First-principles data

According to HSEsol, BeTl2GeTe4 (space group Fmm2) has a calculated energy band gap of 0.2 eV.
According to HISS+SOC, TaV2Ni6Mg3 (space group Cmmm) has a calculated energy band gap of 0.0 eV.
According to DFT-HSE06, CoGe2 (space group I4/mmm) has a calculated energy band gap of 0.0 eV. In the lab, CoGe2 (phase not stated) shows a band gap of 0 eV (metallic, no gap).
At the WC level, tetragonal KNbO3 shows a calculated energy band gap of 1.6 eV.
At the DFT-HSE06 level, Hf2Ni3Cu3 (space group R32) shows a calculated energy band gap of 0.0 eV.
According to vdW-DF2, Hf2Sn3Se10 (space group C2/m) has a calculated energy band gap of 0.0 eV.
According to DFT-HSE06, CuNCO (space group Cm) (+2.4% uniaxial strain along [010]) has a calculated energy band gap of 4.0 eV.
At the DFT-HSE06 level, YScGe2O7 (space group C2) shows a calculated energy band gap of 5.9 eV.
At the DFT-r2SCAN level, Sr (space group Im-3m) (-1.5% biaxial strain in the (111) plane) shows a calculated energy band gap of 0.0 eV. Experiment gives unstrained Sr (fcc, Fm-3m) a band gap of 0 eV (a metal, no gap).
According to DFT-HSE06, Mn3Si2Te6 (space group P-31c) (at 1.5 GPa) (remark: not the ground state) has a calculated energy band gap of 0.0 eV.
According to HISS, YC (space group Cmcm) (on the lattice of YB) has a calculated energy band gap of 0.0 eV.
At the r2SCAN+D3(BJ)-ATM+SOC level, C6F4I2 (space group P21/c) shows a calculated energy band gap of 3.2 eV.